Calculated properties

At the PBE+D3(BJ) level, Mo2Te8VW (Pm) (biaxially strained by +2.4% in the (001) plane) shows a density of states within about 0.4 eV of the Fermi level of 0.391 states/eV per atom, an energy relative to the unstrained cell of 13.19 meV/atom and a mean in-plane stress, positive in tension of 3.646 GPa.
At the PBEsol level, an ultrathin sheet of iodine shows a density of states within about 0.4 eV of the Fermi level of 0.561 states/eV per atom.